At the HSE06 level, K2TeF2Cl4 (I4/mmm, No. 139) shows a conduction-band effective mass of 0.82 mₑ.
According to r2SCAN, BaCu3O4 (Cmmm, No. 65) (uniaxial strain ε = +2.25% along [001]) (remark: doubtful) has a largest on-site spin moment of 0.525 μB and an energy relative to the unstrained structure of 1.197 meV atom⁻¹.
At the RS-DDH level, orthorhombic silicon disulfide shows an imaginary part of the refractive index at 589 nm of 0.000.
At the PBEsol level, ZrTaCoNi3 (Cc) shows a formation energy of -0.31 eV per atom.
According to G0W0+BSE, ZnHF (Pmn2_1, No. 31) (in the MgHF lattice) has a median optical transition energy E_med of 6.088 eV.
At the PBEsol level, Hf2FeMg (P4/mmm, No. 123) shows a formation energy of -0.05 eV per atom.
According to r2SCAN, Sr4CrFeO6 (C2/m, No. 12) has a unit-cell parameter a of 5.274 Å, a lattice parameter b of 12.96 Å, a c of 5.273 Å, a density ρ of 5.133 g cm⁻³, an avg. NN distance r_NN of 2.163 Å and a conventional unit-cell parameter β of 95.65 degrees.
At the r2SCAN level, Hf2GeSiO8 (I-4, No. 82) ((001) in-plane biaxial strain of +1%) shows an out-of-plane strain normal to (001) of -0.823 %.
At the RS-DDH level, Cs2Hg2Br2I3Cl (Pm, No. 6) shows a computed bandgap of 4.05 eV.
At the PBEsol level, InGaPSb (P3m1, No. 156) shows a G_H of 30.56 GPa, an isotropic Young's modulus in the Voigt–Reuss–Hill (VRH) scheme of 78.00 GPa, a C11 of 103.7 GPa, a C12 of 40.79 GPa, a C13 of 27.67 GPa and a C33 of 123.5 GPa.
According to r2SCAN, Na2Nb2Se3S (P3m1, No. 156) (remark: without LO-TO splitting) has a highest optical phonon frequency at Γ of 382 cm^-1.
According to r2SCAN, ordered V3Al0.5Ga0.5 (Amm2, No. 38) has a spectral reflectance at 589 nm of 53.63 %, a n(589 nm) of 3.655, an imaginary part of the refractive index at 589 nm of 3.141, a n(193 nm) of 1.568 and an imaginary part of the refractive index at 193 nm of 1.978.
According to r2SCAN, La2PtGa10 (I4/mmm) has a cell volume per atom of 19.5 Å³/atom.
According to PET-OMat-S (machine-learned potential), Mo3Ru2Ni (P-6m2, No. 187) (remark: without LO-TO splitting) has a highest optical phonon frequency at Γ of 230 cm^-1.
According to MS1, MgIr2O6 (Cmmm, No. 65) (remark: doubtful: it includes the strain energy of another functional's geometry) has a formation energy of -1.17 eV per atom.
According to HSE06, Ca2Si3O8 (C2/m, No. 12) ((001) in-plane biaxial strain of +1%) has a cell volume per atom of 10.5 Å³/atom.
According to PBEsol, HfTaNb (P3m1, No. 156) has a formation energy of 0.05 eV per atom.
At the PBEsol level, Ni5Ge (C2/m, No. 12) shows a formation energy of -0.20 eV per atom.
At the PBEsol level, GdYO4 (Cm, No. 8) (remark: doubtful) shows a conduction-band effective mass of 2.57 mₑ.
According to LDA, ZrS (P4/nmm) (-3% biaxial strain in the (110) plane) has a mean density of states in a window of roughly ±0.2 eV centred on E_F of 0.661 states/eV per atom and a mean magnitude of the group velocity on the Fermi surface of 4.859 10⁵ m/s.
At the AM05 level, Pb2Zn2S3Te (Amm2, No. 38) shows a conduction-band effective mass of 0.43 mₑ.
According to PBEsol+D3, In2Ga2P2AsSb (C2, No. 5) has a computed bandgap of 0.15 eV.
According to PET-OMat-S+D3(BJ) (machine-learned potential), CaMnF6 (C2/m, No. 12) has a cell volume per atom of 15.6 Å³/atom.
According to PBEsol, ZrRhPdCo (Pmmm, No. 47) has a net magnetic moment μ of 0.36 μ_B/atom.
According to PBEsol, Hf6N6TeS2 (P-31m, No. 162) has a cell volume per atom of 14.7 Å³/atom.
According to PBEsol, Hf3Si2GeN8 (Cm) (at 10 GPa) has a conduction-band effective mass of 0.28 mₑ.
At the PBEsol level, Ga6SbN2As5 (Cm, No. 8) shows a formation energy of -0.07 eV per atom.
According to PBEsol, LaHg2Zn (Fm-3m, No. 225) has a G_H of 8.92 GPa, an isotropic Young's modulus in the Voigt–Reuss–Hill (VRH) scheme of 25.64 GPa, a C11 of 84.22 GPa, a C12 of 61.25 GPa, a C44 of 7.52 GPa and a VRH Poisson's ratio of 0.438.
At the rVV10 level, C4H10 (P21/c) (-3.6% biaxial strain in the (001) plane) (remark: doubtful) shows a directional harmonic mean hole mass ⟨1/m_h*⟩⁻¹ of 2.844 mₑ.
At the HSE06 level, magnesium boron nitride (P4/mmm, No. 123) (uniaxial strain ε = +1.5% along [001]) shows a mean transverse strain ε_trans of -0.242 %.
According to PBEsol, YRu3AlP (P-6m2, No. 187) (remark: doubtful) has a mean density of states in a window of roughly ±0.2 eV centred on E_F of 0.888 states/eV per atom.
At the PBEsol level, Sc5Pt4Ga (P4/mmm, No. 123) shows a cell volume per atom of 17.5 Å³/atom.